Computed values

monoclinic InSbNb2O8 (C2) was studied in hybrid DFT (HSE06), where its mean nearest-neighbour (NN) distance of indium for a coordination number of 8 equals 2.353 Å and its mean nearest-neighbour (NN) distance of antimony for a coordination number of 8 equals 2.414 Å. Within DFT (r2SCAN), Hf2Fe2IrRhAlIn (I212121) is found to have a mean nearest-neighbour (NN) distance of indium for a coordination number of 8 of 2.747 Å. Co6Fe3AlIn2 (Immm) was studied in DFT (r2SCAN), where its mean nearest-neighbour (NN) distance of indium for a coordination number of 8 equals 2.572 Å.